| Compound | Space group | Theory | Mean atomic volume [A^3/atom] |
|---|---|---|---|
| AuCu2In | P4/mmm, tetragonal | r2SCAN | 15.4 |